DFT results

Formula  Symmetry  System  Method  Remark  Result
Pt3NiAl4  P4/mmm  -  PBEsol  -  bulk modulus 194 GPa
Ca3Zn intermetallic  Cmcm  neutral interstitial B atom (B_i), calculated in a cell of 24 atoms  PBEsol  -  density of states within about 0.4 eV of the Fermi level 1.018 states/eV per atom
Ti3Si (titanium silicide)  Pm-3n  -  rVV10  -  density of states within about 0.4 eV of the Fermi level 1.444 states/eV per atom
Pb3SSe2 (100)  P21/m  thickness t = 14.8 Å  HSE06  -  surface energy 0.33 J/m2
SrCa2Al intermetallic  -  film, in (110) orientation,, roughly 8 angstroms thick, using the ordered phase's crystallographic axes  PBEsol+D3  -  density of states within about 0.2 eV of the Fermi level 0.946 states/eV per atom
FeHgO (iron mercury oxide)  C2/m  (100) surface, thickness t = 4.3 Å  PBEsol  doubtful  density of states within about 0.2 eV of the Fermi level 0.626 states/eV per atom
MgSn2Sb2 (magnesium tin antimonide)  Cmc21  (100) surface, thickness t = 7.1 Å  r2SCAN  -  calculated band gap 0.00 eV
Cd3Hg2Se5 (cadmium mercury selenide)  Cm  neutral Se interstitial (Se_i), calculated in a cell of 30 atoms  r2SCAN  -  calculated gap between filled and empty levels 0.161 eV
Sc2BiO (scandium bismuth oxide)  P4/nmm  (100) surface, thickness t = 10.5 Å  HSEsol  -  calculated band gap 0.00 eV
K3TaNb2O9 (potassium tantalum niobium oxide)  Pm  neutral Nb vacancy (V_Nb) (site 1 of 2), calculated in a cell of 30 atoms  r2SCANh  -  calculated widest gap near the Fermi level 0.933 eV; calculated gap between filled and empty levels 0.000 eV; net spin moment of the cell 5 μB; largest spin moment on one atom 1.060 μB
NbFe2In  Fm-3m  (110) surface, 6.4 Å film  PET-OMat-S (machine-learned potential)  -  surface energy 1.84 J/m2
Pd3Si  I-4  Ag substituting for Pd (14-fold site), 8.33% Ag  HSE06  -  density of states within about 0.4 eV of the Fermi level 0.303 states/eV per atom
Na2TlPS4  I-42m  -  PET-OMat-S (machine-learned potential)  without LO-TO splitting  highest zone-center phonon 511 cm-1
SrLa3Ag2Zn2 intermetallic  Cm  -  vdW-DF2  doubtful: it includes the strain energy of another functional's geometry  formation energy -0.27 eV/atom
CoTe (cobalt telluride)  P4/nmm  two-dimensional structure, 2-layer  TASK  -  calculated band gap 0.00 eV
Cs2BaCd2Se4 (cesium barium cadmium selenide)  C2/m  -  PBEsol  -  lowest optical phonon at the zone centre (negative if imaginary) 34.93 cm⁻¹
Pt4Pd5Ge4 (platinum palladium germanide)  P-1  neutral Pt vacancy (V_Pt), calculated in a cell of 26 atoms  r2SCAN  -  mean outward shift of the defect site's first shell of neighbours -0.088 Å; largest shift of a host atom 0.160 Å
SnSb2Te4  R-3m  Al atom occupying a Sn lattice site (Al_Sn), 1-in-4 replacement  r2SCAN+rVV10  -  substitution energy 0.32 eV
Li2SrO2 (lithium strontium oxide)  P-3m1  -  LDA  -  shear modulus (Hill average) 59.54 GPa; Young's modulus (Hill average) 146.8 GPa; elastic constant C11 150.5 GPa; elastic constant C12 47.07 GPa; elastic constant C13 60.19 GPa; elastic constant C33 199.2 GPa
TiCu3S4 (titanium copper sulfide)  P-43m  Cl atom occupying a S lattice site (Cl_S), 1-in-16 replacement  HSE06  -  substitution energy -1.42 eV
W3Au intermetallic  Pm-3n  -  r2SCAN  -  volume 16.0 Å³/atom
Ba2MnZn2As2O2  I4/mmm  neutral antisite Ba on the Mn sublattice (Ba_Mn), 36-atom cell, μi = μi(pure element)  r2SCAN  -  formation energy -0.17 eV
La2Rh4CuSn3 intermetallic  P-4m2  neutral Sn vacancy (V_Sn) (4-fold site), calculated in a cell of 30 atoms  PBEsol  -  density of states within about 0.4 eV of the Fermi level 0.597 states/eV per atom
CuCdAlS3 (copper cadmium aluminum sulfide)  Cm  (010) surface, thickness t = 7.6 Å  BEEF-vdW  -  ionization potential 5.60 eV